DFT results

## β-silicon nitride, As-for-Si substitution, total magnetic moment 0 μB for q = +1 and 1 μB for q = 0
HISS results
remark: one charge is never the lowest (negative U); such barriers missed their lab check, and real ones can be far lower
classical barrier to electron trapping by the defect in charge state +1, from configuration-coordinate curves: 0.22 eV
Marcus barrier for electron capture in charge state +1: 0.06 eV
classical hole trapping barrier from configuration-coordinate potential energy curves, defect charge 0 before capture: 1.33 eV
Marcus hole-capture barrier, q = 0: 1.07 eV